DFT results

Calculations on ordered K$_{0.5}$Na$_{0.5}$TaO$_{3}$ (space group P4/mmm, no. 123) with SevenNet-l3i5 (machine-learned potential) yield a lowest optical phonon at the zone centre (negative if imaginary) of -48.59 cm⁻¹.
With MACE-MPA-0 (machine-learned potential), we obtain for MoTaGe₂Si₂ (space group Amm2, No. 38) a lowest optical phonon at the zone centre (negative if imaginary) of 120.7 cm⁻¹.
Calculations on NiPtCu$_{6}$ (space group Fm$\bar{3}$m, no. 225) with GGA-PBE yield a lowest optical phonon at the zone centre (negative if imaginary) of 88.66 cm⁻¹.
With DFT-LDA, we obtain for ZrCoAs (space group F$\bar{4}$3m, no. 216) a lowest optical phonon at the zone centre (negative if imaginary) of 229.6 cm⁻¹.
With vdW-DF2, we obtain for GaSb ((001) in-plane biaxial strain of +3%) a lowest optical phonon at the zone centre (negative if imaginary) of 168.3 cm⁻¹.
With GFN1-xTB (tight binding), we obtain for hexagonal-diamond Ge (space group P63/mmc) a lowest optical phonon at the zone centre (negative if imaginary) of 49.04 cm⁻¹.
Calculations on cubic V$_{3}$Si with PET-MAD-S 1.6 (machine-learned potential) yield a lowest optical phonon at the zone centre (negative if imaginary) of 173.3 cm⁻¹.
Calculations on antifluorite Li$_{2}$Te (uniaxially strained by +1.5% along [001]) with GGA-PBE yield a lowest optical phonon at the zone centre (negative if imaginary) of 242.7 cm⁻¹.
Calculations on BaZrTe$_{3}$ (space group P6$_{3}$/mmc, no. 194) with SevenNet-0 (machine-learned potential) yield a lowest optical phonon at the zone centre (negative if imaginary) of -29.94 cm⁻¹.
With DFT-LDA, we obtain for MgBi (space group P$\bar{6}$m2, no. 187) a lowest optical phonon at the zone centre (negative if imaginary) of 117.1 cm⁻¹.
With PET-MAD-S 1.6 (machine-learned potential), we obtain for MoTiN$_{2}$ (space group P$\bar{6}$m2, no. 187) a lowest optical phonon at the zone centre (negative if imaginary) of 193.8 cm⁻¹.
Calculations on Sc$_{2}$GaN$_{3}$ (space group Immm, no. 71) (20 GPa) with GGA-PBE yield a lowest optical phonon at the zone centre (negative if imaginary) of 159.9 cm⁻¹, a mean electronic relative permittivity of 9.547 and a long-wavelength refractive index (mean over directions) of 3.090.